Within LDA, LiBaTiH6 [F-43m, #216] is found to have an electronic density of states near the Fermi level (within about 0.2 eV) of 0.701 states/eV per atom, a spin polarisation near the Fermi level of 99.94 % and a largest single-site spin moment (m_max) of 0.754 Bohr magnetons.

Ta3NbC4 [Pmm2] (+0.5% uniaxial strain along [001]) was studied in PBE, where its electronic density of states near the Fermi level (within about 0.2 eV) equals 0.849 states/eV per atom, its strain energy equals 0.375 meV per atom and its axial stress under uniaxial loading (tensile positive) equals 2.160 GPa.

Within PBE+rVV10L, TiSTe [P3m1] (remark: doubtful) is found to have an electronic density of states near the Fermi level (within about 0.2 eV) of 0.429 states/eV per atom.

Mo [Im-3m] (at 3 GPa) was studied in MS2, where its electronic density of states near the Fermi level (within about 0.2 eV) equals 0.585 states/eV per atom and its average electron speed at the Fermi level equals 8.258 10⁵ m/s.

Within LDA, Cd4Sb2Se [P-6m2, #187] is found to have an electronic density of states near the Fermi level (within about 0.2 eV) of 0.159 states/eV per atom.

Within PBE+D3(BJ), HfReS3Se [P3m1, #156] ([1-100]–[0001] shear strain: +4.5%) is found to have an electronic density of states near the Fermi level (within about 0.2 eV) of 0.473 states/eV per atom, a strain energy of 1.200 meV per atom and a shear stress of 0.376 GPa.

Within PBEsol, Mo3Fe3Al2 [R-3m, #166] is found to have an electronic density of states near the Fermi level (within about 0.2 eV) of 0.698 states/eV per atom, a spin polarisation near the Fermi level of 8.09 % and a largest single-site spin moment (m_max) of 1.948 Bohr magnetons.

Within r2SCAN, CoPt2Ni [P3m1, #156] is found to have an electronic density of states near the Fermi level (within about 0.2 eV) of 0.961 states/eV per atom, an average electron speed at the Fermi level of 3.701 10⁵ m/s, a spin polarisation near the Fermi level of -63.05 % and a largest single-site spin moment (m_max) of 2.111 Bohr magnetons.

MnP-type PdSi was studied in PBEsol, where its electronic density of states near the Fermi level (within about 0.2 eV) equals 0.256 states/eV per atom.

NbRh2 [P6_422, #181] (4.5 GPa) was studied in optB88-vdW, where its electronic density of states near the Fermi level (within about 0.2 eV) equals 0.905 states/eV per atom.

VTaC2 [P-6m2] was studied in rSCAN, where its electronic density of states near the Fermi level (within about 0.2 eV) equals 0.548 states/eV per atom and its average electron speed at the Fermi level equals 4.623 10⁵ m/s.

Within r2SCAN, TaNb2C3 [Immm] is found to have an electronic density of states near the Fermi level (within about 0.2 eV) of 0.320 states/eV per atom.

Within PBE, In7Sb [P-6m2, #187] (remark: doubtful) is found to have an electronic density of states near the Fermi level (within about 0.2 eV) of 0.510 states/eV per atom.

TaMoS2Se2 [P3m1] (-4.5% biaxial strain in the (0001) plane, other dimensions held) was studied in PBE+D3(BJ), where its electronic density of states near the Fermi level (within about 0.2 eV) equals 0.496 states/eV per atom, its strain energy equals 65.86 meV per atom and its average in-plane stress (tensile positive) equals -12.96 GPa.

ordered Si1.5Sn0.5C [P3m1, #156] was studied in LDA, where its electronic density of states near the Fermi level (within about 0.2 eV) equals 0.268 states/eV per atom.

Within PBEsol, ordered Hf0.5Ti0.5C [P4/mmm, #123] is found to have an electronic density of states near the Fermi level (within about 0.2 eV) of 0.143 states/eV per atom, an isotropic shear modulus μ (Hill approximation) of 188.1 GPa, an E_Hill of 452.9 GPa, an elastic stiffness constant C11 of 497.9 GPa, an elastic stiffness constant C12 of 155.1 GPa and an elastic stiffness constant C13 of 109.7 GPa.

NbAg [Pmma, #51] was studied in PBE, where its electronic density of states near the Fermi level (within about 0.2 eV) equals 0.633 states/eV per atom and its average electron speed at the Fermi level equals 4.936 10⁵ m/s.

Co7Ni [Pmm2] (+0.75% biaxial strain in the (001) plane) was studied in PBEsol, where its electronic density of states near the Fermi level (within about 0.2 eV) equals 0.840 states/eV per atom, its spin polarisation near the Fermi level equals -61.29 %, its largest single-site spin moment (m_max) equals 1.598 Bohr magnetons, its strain energy equals 1.571 meV per atom and its average in-plane stress (tensile positive) equals 3.150 GPa.

cubic antiperovskite Cu3PdN was studied in PBE, where its electronic density of states near the Fermi level (within about 0.2 eV) equals 0.106 states/eV per atom, its isotropic shear modulus μ (Hill approximation) equals 61.77 GPa, its E_Hill equals 165.2 GPa, its elastic stiffness constant C11 equals 276.8 GPa, its elastic stiffness constant C12 equals 114.5 GPa and its elastic stiffness constant C44 equals 51.43 GPa.

Within r2SCAN, Hf2VMoSi4 [Pmmm, #47] is found to have an electronic density of states near the Fermi level (within about 0.2 eV) of 0.722 states/eV per atom.

Within PBEsol, Ta2VC3 [P-3m1, #164] is found to have an electronic density of states near the Fermi level (within about 0.2 eV) of 0.404 states/eV per atom.

Within PBE, Cu2AlSb [Pmn2_1, #31] is found to have an electronic density of states near the Fermi level (within about 0.2 eV) of 0.326 states/eV per atom.

ZrVC2 [C2/m, #12] (-0.8% [100] uniaxial strain) was studied in PBE, where its electronic density of states near the Fermi level (within about 0.2 eV) equals 0.457 states/eV per atom, its strain energy equals 0.762 meV per atom and its axial stress under uniaxial loading (tensile positive) equals -2.551 GPa.

Ta2NbN3 [P-6, #174] was studied in LDA (remark: doubtful), where its electronic density of states near the Fermi level (within about 0.2 eV) equals 0.108 states/eV per atom.

SnWTe4 [P3m1] was studied in r2SCAN, where its electronic density of states near the Fermi level (within about 0.2 eV) equals 0.467 states/eV per atom.

Si2CGe [Cm] (-3.6% biaxial strain in the (010) plane) was studied in PBE, where its electronic density of states near the Fermi level (within about 0.2 eV) equals 0.096 states/eV per atom and its average in-plane stress (tensile positive) equals -10.53 GPa.

C15 ZrCo2 [Fd-3m] was studied in WC, where its electronic density of states near the Fermi level (within about 0.2 eV) equals 1.306 states/eV per atom and its largest single-site spin moment (m_max) equals 0.000 Bohr magnetons.

Within PBE, HfTi3Si2Ge2 [Pm, #6] (-1.2% [100] uniaxial strain) is found to have an electronic density of states near the Fermi level (within about 0.2 eV) of 0.292 states/eV per atom, a strain energy of 1.752 meV per atom and an axial stress under uniaxial loading (tensile positive) of -2.925 GPa.

Within rev-vdW-DF2, TaMoSe2Te2 [P-6m2] (+3.6% biaxial strain in the (0001) plane) is found to have an electronic density of states near the Fermi level (within about 0.2 eV) of 0.606 states/eV per atom and an average in-plane stress (tensile positive) of 4.556 GPa.

Within WC, LaAu [Cmcm, #63] is found to have an electronic density of states near the Fermi level (within about 0.2 eV) of 0.720 states/eV per atom and an average electron speed at the Fermi level of 4.449 10⁵ m/s.

Within r2SCAN+rVV10, TaTi3Si4 [Pm, #6] is found to have an electronic density of states near the Fermi level (within about 0.2 eV) of 0.455 states/eV per atom.

Pt4Ni2Ge2Si [Amm2, #38] was studied in rSCAN, where its electronic density of states near the Fermi level (within about 0.2 eV) equals 0.222 states/eV per atom.